Computed values

rev-vdW-DF2 gives InTe [#160] (biaxially strained by -4.5% in the (0001) plane, cell otherwise fixed) (remark: without LO-TO splitting) a top zone-centre optical mode of 212 cm⁻¹.
r²SCAN gives Na2CuAsS4 [I-42m] (remark: without LO-TO splitting) a top zone-centre optical mode of 380 cm⁻¹.
SevenNet-l3i5 (machine-learned potential) gives Ag8Al [#139] (+3% equibiaxial strain in (110)) (remark: without LO-TO splitting) a top zone-centre optical mode of 176 cm⁻¹.
r²SCAN gives CsNdO2 [#166] (P = 4 GPa) (remark: without LO-TO splitting) a top zone-centre optical mode of 453 cm⁻¹.